PdAu6Sn (P-6m2) was studied in DFT (r2SCAN), where its elastic stiffness C11 equals 163 GPa, its elastic stiffness C12 equals 131 GPa, its elastic stiffness C13 equals 118 GPa, its elastic stiffness C33 equals 180 GPa and its elastic stiffness C44 equals 19.6 GPa.
NbCa3O6 (P21/c, no. 14) was studied in DFT (r2SCAN), where its elastic stiffness C46 equals -1.5 GPa.
Within r2SCAN+rVV10, Al2Sr3Sb4 (C2/c, no. 15) is found to have an elastic stiffness C11 of 77.9 GPa, an elastic stiffness C12 of 20.3 GPa, an elastic stiffness C13 of 26.1 GPa, an elastic stiffness C22 of 93.2 GPa, an elastic stiffness C23 of 19.5 GPa and an elastic stiffness C33 of 60.9 GPa.
Al4CuCo3 (P4/mmm, no. 123) was studied in DFT (r2SCAN), where its elastic stiffness C11 equals 278 GPa, its elastic stiffness C12 equals 106 GPa, its elastic stiffness C13 equals 121 GPa, its elastic stiffness C33 equals 238 GPa, its elastic stiffness C44 equals 145 GPa and its elastic stiffness C66 equals 141 GPa.